## rhombohedral IrYH₆ (R3̄m)
DFT (r2SCAN) results
bulk modulus B: 85 GPa

## tetragonal ZnCo₂ (I4/mmm)
DFT (r2SCAN) results
maximum local magnetic moment: 1.91 μ_B
J_s: 1.18 T
magnitude of the spin polarisation of the Fermi-level density of states: 66 %
lowest energy among non-FM spin configurations, referenced to FM: 5 meV per magnetic atom

## rhombohedral Ga₂IrLi₄ (R3̄m)
r2SCAN, Reuss's bound at 300 K results
bulk modulus in the Reuss approximation at T = 300 K from the r2SCAN meta-GGA: 30.8 GPa

## orthorhombic ReTaY₂B₈ (Pmc2₁)
DFT (r2SCAN) results
shear modulus μ: 203 GPa
elastic modulus (E): 470 GPa

## orthorhombic FeSb₂ (Pnnm)
DFT (r2SCAN) results
enthalpy of formation: 0.07 eV per atom
measured: formation enthalpy -15.1 kJ/mol (298 K)

## Si2(CN2)N2 (Cc)
BSE on r2SCAN results
C K-edge linear dichroism: 21.50 Mb
redshift of the first carbon K-edge peak from the conduction band onset by the Bethe-Salpeter equation: 4.7 eV

## orthorhombic Sc₃Si₂Se (Pmmn), spin-orbit: if heavy
DFT (r2SCAN) results
smallest principal value of the phonon-limited resistivity tensor at 300 K: 17.38 micro-ohm cm
ρ_max/ρ_min over crystal directions: 6.72
ρ_ph(77 K) from Ziman's formula (r2SCAN, with any SOC correction): 3.56 micro-ohm cm
phonon-limited TCR at 300 K (r2SCAN, including any SOC correction): 0.393 % per K
electron Drude lifetime τ_D at T = 300 K from r2SCAN, with spin–orbit correction if any: 15.3 fs
plasma frequency ω_p (r²SCAN, with any spin-orbit correction): 3.05 eV

## cubic InCa₃N (Pm3̄m)
phonons alone in r2SCAN, at 300 K results
electronic mean free path ℓ at T = 300 K calculated with r²SCAN: 6.4 nm